Computed values

gas-phase reaction TiCl4 + H2 → TiHCl3 + HCl by ωB97M(2)//PBE0-D3(BJ) (remark: not checked against measurements) => single-step enthalpy barrier at 298 K from separated reactants 176.0 kJ mol⁻¹
gas-phase reaction Sb(iBu)3 → SbH(iBu)2 + Me2C=CH2 by PBE0-D3(BJ) (remark: not checked against measurements) => Δ‡H at 298 K (one step) 242.5 kJ mol⁻¹, one-step activation entropy at 298 K and 1 bar 9 J/(mol K)